DFT results

Crystal, Space group, System, Theory, Remark, Result
bare GaN (10-10) substrate, -, "surface Ga atom (bonded to 3 N, and to N of the adsorbate; level with the adsorbate-free surface's top heavy atom; Ga-N 1.87 to 1.98 Å, Ga-adsorbate N 2.04 Å; one of 2 alike) beside the adsorbed product of the step Hf(NMe2)4 → Hf(NMe2)3* + NMe2*, coverage 1.01 per nm²", r2SCAN on r2SCAN+rVV10 geometries, the product may have lower forms, Ga Bader charge (ground state) 1.60 e; atoms-in-molecules (AIM) charge on Ga with the core vacancy present and its charge counted 1.91 e; range of initial-state Ga 2p3/2 core-level shifts among like atoms (max − min) 0.06 eV
zinc-blende GaAs, F-43m, "Cl on As's site, charge +2, atom: Ga with 3 As at 2.41 Å and 1 Cl at 2.77 Å, 2.8 Å from the defect", r2SCAN meta-GGA, -, net Bader charge on Ga in the ground state 0.71 e; Bader charge difference Δq of Ga (defective minus pristine crystal) 0.04 e
α-quartz SiO2, P3221, "Ga on Si's site next to S on O's site, charge -1, atom: Ga with 3 O at 1.80 to 1.82 Å and 1 S at 2.20 Å, part of the defect", r2SCAN meta-GGA, -, net Bader charge on Ga in the ground state 1.84 e
monoclinic InGaZnO4 (indium gallium zinc oxide), "P2/m, no. 10", "O-site Se (Se_O), Ga and Zn ordered in rows, charge 0, on the O site with 1 Ga at 1.94 Å and 3 In at 2.21 to 2.23 Å, atom: Ga with 4 O at 1.90 to 1.93 Å and 1 Se at 2.30 Å, 2.3 Å from the defect", r2SCAN meta-GGA, -, net Bader charge on Ga in the ground state 1.80 e; Bader charge difference Δq of Ga (defective minus pristine crystal) -0.13 e